Simulation summary

amorphous In-Ga-Zn-O (In:Ga:Zn = 5:1:6), In atom (bonded to 6 O; 2.72 Å from the defect) at interstitial H (charge +1; as a hydroxyl; nearest metals Zn at 2.4 Å, In at 2.5 Å, In at 2.6 Å, In at 2.7 Å and In at 3.0 Å)
functional: LAK on r2SCAN geometries
remark: such values missed their lab check, which had only other elements; a learned potential made the glass; the structure isn't a minimum in HSE06; the sign means little, as η is near 1
¹¹⁵In nuclear quadrupole coupling constant (C_Q): -58 MHz

amorphous In-Ga-O with In:Ga = 3:1, In atom (bonded to 5 O; to 6 O without the defect; 3.60 Å from the defect) at an O vacancy holding two H (charge 0; as two H on metals; the missing O was bonded to 4 In; nearest metals In at 2.2 Å, In at 2.2 Å, In at 2.2 Å, In at 2.4 Å and In at 3.7 Å)
functional: LAK on r2SCAN geometries
remark: such values missed their lab check, which had only other elements; a learned potential made the glass; the sign means little, as η is near 1
¹¹⁵In nuclear quadrupole coupling constant (C_Q): 265 MHz

amorphous In-Ga-Zn-O (In:Ga:Zn = 4:1:1), In atom (bonded to 6 O; 2.85 Å from the defect) at interstitial H (charge -1; as a hydroxyl; nearest metals Ga at 2.4 Å, In at 2.7 Å, In at 2.7 Å, In at 2.9 Å and In at 3.1 Å)
functional: LAK on r2SCAN geometries
remark: such values missed their lab check, which had only other elements; a learned potential made the glass; metals trap two of the electrons, and in HSE06 such forms are almost never as stable as charge +1; includes a lasting rearrangement of the glass
¹¹⁵In nuclear quadrupole coupling constant (C_Q): -282 MHz

amorphous In-Ga-Zn oxide (In:Ga:Zn = 3:1:1), In atom (neighbours O at 2.11, 2.15, 2.29, 2.34 and 2.60 Å; H at 1.94 Å; nearest metal Ga at 3.38 Å; 1.94 Å from the defect) at an O vacancy holding two H (charge 0; as two H on metals; the missing O was bonded to 4 In; nearest metals In at 2.1 Å, In at 2.2 Å, In at 2.4 Å, In at 2.6 Å and In at 3.8 Å)
functional: HSE06 on r2SCAN geometries
remark: such values missed their lab check, which had only other elements; a learned potential made the glass; the structure isn't a minimum in HSE06
¹¹⁵In nuclear quadrupole coupling constant (C_Q): -268 MHz
electric-field-gradient (EFG) asymmetry η: 0.77

amorphous In-Zn-O with In:Zn = 2:1, In atom (bonded to 5 O at 2.08 to 2.15 Å), defect-free, melt-quenched sample 7
functional: LAK on r2SCAN geometries
remark: such values missed their lab check, which had only other elements; a learned potential made the glass
¹¹⁵In nuclear quadrupole coupling constant (C_Q): 204 MHz

amorphous In-Ga-Zn oxide (In:Ga:Zn = 4:2:3), In atom (bonded to 6 O; 3.46 Å from the defect) at an O vacancy holding one H (charge -1; as H on metal; the missing O was bonded to 1 In, 1 Ga and 2 Zn; nearest metals Zn at 1.6 Å, Ga at 1.7 Å, Zn at 2.0 Å, In at 2.6 Å and Zn at 3.2 Å)
functional: LAK on r2SCAN geometries
remark: such values missed their lab check, which had only other elements; a learned potential made the glass; it may ionize in a larger cell; metals trap two of the electrons, and in HSE06 such forms are almost never as stable as charge +1
¹¹⁵In nuclear quadrupole coupling constant (C_Q): -162 MHz

amorphous In-Ga oxide (In:Ga = 1:2), In atom (bonded to 5 O at 2.11 to 2.24 Å), defect-free, quenched sample 7
functional: r2SCAN with semicore states
remark: such values missed their lab check, which had only other elements; a learned potential made the glass
¹¹⁵In nuclear quadrupole coupling constant (C_Q): -231 MHz

amorphous In-Ga-Zn-O (In:Ga:Zn = 5:1:3), In atom (bonded to 6 O at 2.04 to 2.41 Å), defect-free, melt-quenched sample 5
functional: r2SCAN with semicore states
remark: such values missed their lab check, which had only other elements; a learned potential made the glass
¹¹⁵In nuclear quadrupole coupling constant (C_Q): 308 MHz

amorphous In-Ga-Zn-O (In:Ga:Zn = 3:1:2), In atom (with a share of the trapped electrons; neighbours O at 2.03, 2.13, 2.13, 2.30 and 2.40 Å; nearest metal In at 2.90 Å; 2.17 Å from the defect) at an O vacancy (charge 0; the missing O was bonded to 4 In; nearest metals In at 2.0 Å, In at 2.1 Å, In at 2.2 Å, In at 2.6 Å and Ga at 3.5 Å)
functional: HSE06 on r2SCAN geometries
remark: such values missed their lab check, which had only other elements; a learned potential made the glass; includes a lasting rearrangement of the glass
¹¹⁵In nuclear quadrupole coupling constant (C_Q): 311 MHz
electric-field-gradient (EFG) asymmetry η: 0.58

amorphous In-Zn-O with In:Zn = 1:1, In atom (bonded to 5 O; 2.72 Å from the defect) at interstitial H (charge +1; as a hydroxyl; nearest metals Zn at 2.5 Å, Zn at 2.5 Å, Zn at 2.5 Å, In at 2.7 Å and In at 2.8 Å)
functional: LAK on r2SCAN geometries
remark: such values missed their lab check, which had only other elements; a learned potential made the glass; includes a lasting rearrangement of the glass
¹¹⁵In nuclear quadrupole coupling constant (C_Q): 199 MHz

amorphous In-Ga-Zn oxide (In:Ga:Zn = 3:2:1), In atom (bonded to 5 O; to 6 O without the defect; 2.43 Å from the defect) at an O vacancy holding one H (charge -1; as H on metal; the missing O was bonded to 2 In, 1 Ga and 1 Zn; nearest metals Ga at 1.9 Å, Zn at 2.1 Å, In at 2.2 Å, In at 2.4 Å and In at 3.6 Å)
functional: HSE06 on r2SCAN geometries
remark: such values missed their lab check, which had only other elements; a learned potential made the glass; it may ionize in a larger cell; metals trap two of the electrons, and in HSE06 such forms are almost never as stable as charge +1; the sign means little, as η is near 1
¹¹⁵In nuclear quadrupole coupling constant (C_Q): 207 MHz

glassy In2O3, In atom (bonded to 5 O; 3.62 Å from the defect) at interstitial H (charge +1; as a hydroxyl; nearest metals In at 2.5 Å, In at 2.6 Å, In at 2.6 Å, In at 3.0 Å and In at 3.4 Å)
functional: DFT-r2SCAN
remark: such values missed their lab check, which had only other elements; a learned potential made the glass
¹¹⁵In nuclear quadrupole coupling constant (C_Q): 247 MHz
electric-field-gradient (EFG) asymmetry η: 0.68

amorphous In-Ga-Zn-O (In:Ga:Zn = 10:1:1), In atom (bonded to 4 O at 2.03 to 2.12 Å), defect-free, melt-quenched sample 6
functional: r2SCAN with semicore states
remark: such values missed their lab check, which had only other elements; a learned potential made the glass
¹¹⁵In nuclear quadrupole coupling constant (C_Q): -251 MHz

amorphous In-Ga-Zn-O (In:Ga:Zn = 1:1:4), In atom (bonded to 5 O; to 6 O without the defect; 3.07 Å from the defect) at an O vacancy (charge 0; the missing O was bonded to 2 In and 2 Zn; nearest metals In at 1.5 Å, Zn at 1.8 Å, Zn at 2.2 Å, Ga at 3.0 Å and In at 3.1 Å)
functional: HSE06 on r2SCAN geometries
remark: such values missed their lab check, which had only other elements; a learned potential made the glass
¹¹⁵In nuclear quadrupole coupling constant (C_Q): 235 MHz

amorphous In-Ga-Zn-O (In:Ga:Zn = 2:3:1), In atom (neighbours O at 2.15, 2.20, 2.21, 2.21 and 2.45 Å; H at 1.83 Å; nearest metal In at 3.00 Å; 1.83 Å from the defect) at an O vacancy holding two H (charge 0; as two H on metals; the missing O was bonded to 1 In and 2 Ga; nearest metals Ga at 1.8 Å, In at 2.2 Å, Ga at 2.4 Å, Ga at 3.4 Å and Ga at 3.8 Å)
functional: LAK on r2SCAN geometries
remark: such values missed their lab check, which had only other elements; a learned potential made the glass
¹¹⁵In nuclear quadrupole coupling constant (C_Q): -266 MHz
electric-field-gradient (EFG) asymmetry η: 0.27

a-InGaZnO4 model prepared by cooling at 270 K/ps, In atom (with a share of the trapped electrons; neighbours O at 2.08, 2.10 and 2.23 Å; nearest metal Zn at 2.66 Å; 1.57 Å from the defect) at an O vacancy with one H 3.5 Å away (charge -1; as H on metal; the missing O was bonded to 1 In and 3 Zn; the metals nearest to the vacant site are In at 1.6 Å, In at 1.8 Å, Zn at 2.0 Å, Zn at 3.6 Å and In at 3.9 Å)
functional: LAK on r2SCAN geometries
remark: such values missed their lab check, which had only other elements; a learned potential made the glass; metals trap two of the electrons, and in HSE06 such forms are almost never as stable as charge +1; includes a lasting rearrangement of the glass
¹¹⁵In nuclear quadrupole coupling constant (C_Q): 334 MHz
electric-field-gradient (EFG) asymmetry η: 0.88

amorphous In-Ga-O with In:Ga = 2:1, In atom (bonded to 6 O; 3.30 Å from the defect) at interstitial H (charge -1; as a hydroxyl; nearest metals Ga at 2.5 Å, In at 2.5 Å, In at 2.9 Å, In at 2.9 Å and Ga at 2.9 Å)
functional: HSE06 on r2SCAN geometries
remark: such values missed their lab check, which had only other elements; a learned potential made the glass; metals trap two of the electrons, and in HSE06 such forms are almost never as stable as charge +1; includes a lasting rearrangement of the glass
¹¹⁵In nuclear quadrupole coupling constant (C_Q): -349 MHz

amorphous In-Ga-Zn-O (In:Ga:Zn = 1:3:6), In atom (bonded to 5 O; 3.82 Å from the defect) at interstitial H (charge -1; as H on metal; nearest metals Zn at 1.7 Å, Zn at 1.8 Å, Zn at 1.9 Å, Zn at 2.4 Å and Ga at 3.1 Å)
functional: LAK on r2SCAN geometries
remark: such values missed their lab check, which had only other elements; a learned potential made the glass; usually not the lowest form at this charge; includes a lasting rearrangement of the glass
¹¹⁵In nuclear quadrupole coupling constant (C_Q): -372 MHz

amorphous In-Ga-Zn-O (In:Ga:Zn = 2:1:3), In atom (bonded to 5 O; 3.29 Å from the defect) at interstitial H (charge +1; as a hydroxyl; nearest metals Zn at 2.2 Å, Zn at 2.4 Å, Zn at 2.4 Å, Zn at 2.5 Å and Zn at 3.2 Å)
functional: HSE06 on r2SCAN geometries
remark: such values missed their lab check, which had only other elements; a learned potential made the glass; includes a lasting rearrangement of the glass
¹¹⁵In nuclear quadrupole coupling constant (C_Q): -272 MHz

amorphous In-Zn-O with In:Zn = 5:1, In atom (bonded to 5 O; 3.83 Å from the defect) at an O vacancy holding one H (charge +1; as H on metal; the missing O was bonded to 4 In; nearest metals In at 2.0 Å, In at 2.3 Å, In at 2.5 Å, In at 2.9 Å and Zn at 3.4 Å)
functional: DFT-r2SCAN
remark: such values missed their lab check, which had only other elements; a learned potential made the glass
¹¹⁵In nuclear quadrupole coupling constant (C_Q): -277 MHz
electric-field-gradient (EFG) asymmetry η: 0.64

amorphous In-Ga-Zn-O (In:Ga:Zn = 2:1:2), In atom (bonded to 5 O; 3.95 Å from the defect) at an O vacancy holding two H (charge 0; as two H on metals; the missing O was bonded to 1 In, 1 Ga and 1 Zn; nearest metals Ga at 1.7 Å, Zn at 2.1 Å, In at 2.2 Å, Zn at 3.4 Å and Ga at 3.5 Å)
functional: DFT-r2SCAN
remark: such values missed their lab check, which had only other elements; a learned potential made the glass
¹¹⁵In nuclear quadrupole coupling constant (C_Q): 303 MHz
electric-field-gradient (EFG) asymmetry η: 0.49

amorphous In-Ga-Zn-O (In:Ga:Zn = 1:1:2), In atom (bonded to 6 O; 3.90 Å from the defect) at an O vacancy holding one H (charge -1; as H on metal; the missing O was bonded to 1 Ga and 2 Zn; nearest metals Zn at 1.6 Å, Ga at 1.7 Å, Zn at 2.1 Å, Zn at 3.2 Å and Ga at 3.3 Å)
functional: DFT-r2SCAN
remark: such values missed their lab check, which had only other elements; a learned potential made the glass; it may ionize in a larger cell; metals trap two of the electrons, and in HSE06 such forms are almost never as stable as charge +1; the sign means little, as η is near 1
¹¹⁵In nuclear quadrupole coupling constant (C_Q): 133 MHz
electric-field-gradient (EFG) asymmetry η: 0.95

amorphous In-Ga-Zn-O (In:Ga:Zn = 1:4:1), In atom (bonded to 6 O at 2.10 to 2.20 Å), defect-free, melt-quenched sample 3
functional: r2SCAN with semicore states
remark: such values missed their lab check, which had only other elements; a learned potential made the glass
¹¹⁵In nuclear quadrupole coupling constant (C_Q): 90 MHz

amorphous In-Zn-O with In:Zn = 1:2, In atom (bonded to 5 O at 2.10 to 2.25 Å), defect-free, melt-quenched sample 4
functional: LAK on r2SCAN geometries
remark: such values missed their lab check, which had only other elements; a learned potential made the glass
¹¹⁵In nuclear quadrupole coupling constant (C_Q): 98 MHz